DFT results

Calculations on SbSeI in Pnma with r2SCAN+rVV10 yield a hole mass in the heaviest direction of 1.57 mₑ, a density-of-states mass of the holes of 3.59 mₑ, a holes' distance to the next band at their edge of 0.09 eV, a holes' least distance to the next band, among the states near their edge of 0.00 eV and a mean mass of the heavier carrier of 1.21 mₑ.
Calculations on Rb2AgBr3 in Pnma with r2SCAN+rVV10 (remark: or more) yield a hole mass in the heaviest direction of 50 mₑ.
With r2SCAN meta-GGA, we obtain for Na3SbSe3 in P213, No. 198 a hole mass in the heaviest direction of 5.60 mₑ, a holes' distance to the next band at their edge of 0.05 eV, an electrons' least distance to the next band, among the states near their edge of 0.00 eV, a holes' least distance to the next band, among the states near their edge of 0.00 eV, a distance from the electrons' edge to the other spin's of 0.00 eV and a distance from the holes' edge to the other spin's of 0.00 eV.
Calculations on KCuAl2Se4 in Ama2 with r2SCAN+rVV10 (remark: or more) yield a hole mass in the heaviest direction of 50 mₑ.
With r2SCAN meta-GGA, we obtain for Mn2Ba2SbAsF2 in P4mm, No. 99 (remark: or more) a hole mass in the heaviest direction of 50 mₑ.
Calculations on AgRbTe in I41md, No. 109 with r2SCAN+rVV10 yield a hole mass in the heaviest direction of 1.79 mₑ, a holes' distance to the next band at their edge of 0.61 eV, an electrons' least distance to the next band, among the states near their edge of 1.89 eV and a holes' least distance to the next band, among the states near their edge of 0.46 eV.
Calculations on CuTe2I in P21/c, No. 14 with r2SCAN+rVV10 yield a hole mass in the heaviest direction of 2.13 mₑ, a holes' distance to the next band at their edge of 0.26 eV, an electrons' least distance to the next band, among the states near their edge of 0.00 eV, a holes' least distance to the next band, among the states near their edge of 0.00 eV, a hole mass in the lightest direction within the layers of 1.09 mₑ and a ratio of the heaviest to the lightest hole mass within the layers of 1.8.
With r2SCAN meta-GGA, we obtain for kesterite-type ZnAg2GeS4 a hole mass in the heaviest direction of 1.25 mₑ, a holes' distance to the next band at their edge of 0.22 eV, an electrons' least distance to the next band, among the states near their edge of 1.50 eV, a holes' least distance to the next band, among the states near their edge of 0.16 eV, a distance from the electrons' edge to the other spin's of 0.00 eV and a distance from the holes' edge to the other spin's of 0.00 eV.
Calculations on Sr3Mg5BeN6 in Cmc21 with r2SCAN+rVV10 yield a hole mass in the heaviest direction of 3.82 mₑ, a holes' distance to the next band at their edge of 0.14 eV, an electrons' least distance to the next band, among the states near their edge of 1.16 eV, a holes' least distance to the next band, among the states near their edge of 0.00 eV, a distance from the electrons' edge to the other spin's of 0.00 eV and a distance from the holes' edge to the other spin's of 0.00 eV.
With r2SCAN meta-GGA, we obtain for ilmenite-type SnTiO3 a hole mass in the heaviest direction of 0.70 mₑ, a density-of-states mass of the holes of 0.48 mₑ, a holes' distance to the next band at their edge of 2.40 eV, a holes' least distance to the next band, among the states near their edge of 2.28 eV and a mean hole mass within the layers of 0.42 mₑ.
With r2SCAN+rVV10, we obtain for Hg3K2Se4 in Ibam, No. 72 a hole mass in the heaviest direction of 3.08 mₑ, a holes' distance to the next band at their edge of 0.27 eV, an electrons' least distance to the next band, among the states near their edge of 0.74 eV, a holes' least distance to the next band, among the states near their edge of 0.01 eV, a distance from the electrons' edge to the other spin's of 0.00 eV and a distance from the holes' edge to the other spin's of 0.00 eV.
Calculations on Cd7Te6I2 in P-4m2, No. 115 with r2SCAN+rVV10 yield a hole mass in the heaviest direction of 6.54 mₑ, a holes' distance to the next band at their edge of 0.00 eV, an electrons' least distance to the next band, among the states near their edge of 0.70 eV, a holes' least distance to the next band, among the states near their edge of 0.00 eV and a mean electron mass within the layers of 0.13 mₑ.
Calculations on orthorhombic SiS2 in Ibam with r2SCAN+rVV10 yield a hole mass in the heaviest direction of 7.91 mₑ, a holes' distance to the next band at their edge of 0.98 eV, an electrons' least distance to the next band, among the states near their edge of 0.97 eV and a holes' least distance to the next band, among the states near their edge of 0.81 eV.
Calculations on HfPbS3 in Pnma, No. 62 with r2SCAN+rVV10 yield a hole mass in the heaviest direction of 2.12 mₑ, a holes' distance to the next band at their edge of 0.16 eV, an electrons' least distance to the next band, among the states near their edge of 0.00 eV, a holes' least distance to the next band, among the states near their edge of 0.00 eV, a distance from the electrons' edge to the other spin's of 0.00 eV and a distance from the holes' edge to the other spin's of 0.00 eV.
Calculations on Cu9Ga13S24 in P-4 with a calculation of effective masses (r2SCAN on HSE06+D3's structure, without spin-orbit coupling) (remark: or more) yield a hole mass in the heaviest direction of 50 mₑ.
With r2SCAN+rVV10, we obtain for MgTiNi2Bi2 in I-42d a hole mass in the heaviest direction of 0.85 mₑ, a holes' distance to the next band at their edge of 0.13 eV, an electrons' least distance to the next band, among the states near their edge of 0.00 eV, a holes' least distance to the next band, among the states near their edge of 0.05 eV, a mean mass of the heavier carrier of 1.11 mₑ and a contrast between the electrons' and the holes' directions of 6.7.
Calculations on In3AsS3 in Amm2, No. 38 with r2SCAN meta-GGA (remark: or more) yield a hole mass in the heaviest direction of 50 mₑ.
With r2SCAN meta-GGA, we obtain for B8 barium monoxide a hole mass in the heaviest direction of 1.80 mₑ, a holes' distance to the next band at their edge of 0.92 eV, an electrons' least distance to the next band, among the states near their edge of 2.28 eV, a holes' least distance to the next band, among the states near their edge of 0.00 eV, a distance from the electrons' edge to the other spin's of 0.00 eV and a distance from the holes' edge to the other spin's of 0.00 eV.
Calculations on Ga2BeO4 in P-3m1, No. 164 with r2SCAN meta-GGA yield a hole mass in the heaviest direction of 1.79 mₑ, a holes' distance to the next band at their edge of 0.62 eV, an electrons' least distance to the next band, among the states near their edge of 3.04 eV and a holes' least distance to the next band, among the states near their edge of 0.38 eV.
Calculations on Li8PbO6 in R-3 with r2SCAN meta-GGA yield a hole mass in the heaviest direction of 5.14 mₑ, a holes' distance to the next band at their edge of 0.19 eV, an electrons' least distance to the next band, among the states near their edge of 4.59 eV, a holes' least distance to the next band, among the states near their edge of 0.00 eV, a distance from the electrons' edge to the other spin's of 0.00 eV and a distance from the holes' edge to the other spin's of 0.00 eV.
Calculations on AlS (aluminum monosulfide) in P-3m1, No. 164 with r2SCAN+rVV10 yield a hole mass in the heaviest direction of 5.62 mₑ, a holes' distance to the next band at their edge of 1.86 eV, an electrons' least distance to the next band, among the states near their edge of 1.34 eV and a holes' least distance to the next band, among the states near their edge of 1.76 eV.
With r2SCAN+rVV10, we obtain for Na2ZrO3 (sodium metazirconate) in C2/c, No. 15 a hole mass in the heaviest direction of 5.22 mₑ, a holes' distance to the next band at their edge of 0.09 eV, an electrons' least distance to the next band, among the states near their edge of 0.13 eV, a holes' least distance to the next band, among the states near their edge of 0.00 eV, a distance from the electrons' edge to the other spin's of 0.00 eV and a distance from the holes' edge to the other spin's of 0.00 eV.
With r2SCAN+rVV10, we obtain for AuTe2Br in Cmcm a hole mass in the heaviest direction of 1.37 mₑ, a holes' distance to the next band at their edge of 0.66 eV, an electrons' least distance to the next band, among the states near their edge of 0.00 eV, a holes' least distance to the next band, among the states near their edge of 0.35 eV and a mean electron mass within the layers of 0.22 mₑ.
With r2SCAN+rVV10, we obtain for ZrSeS2 in Pm, No. 6 (remark: or more) a hole mass in the heaviest direction of 50 mₑ.